First-principles data

At the DFT (r2SCAN) level, IrBa2O4 (I4/mmm, No. 139) shows an average volume per atom of 15.4 Å³ per atom.
According to DFT (PBEsol), TcP (P-6m2) has an average volume per atom of 13.8 Å³ per atom.
According to r²SCAN+rVV10, Bi2CuCa (P4/nmm, No. 129) has an average volume per atom of 25.3 Å³ per atom.
According to DFT (r2SCAN), CaSrNH (F-43m, No. 216) has an average volume per atom of 17.8 Å³ per atom.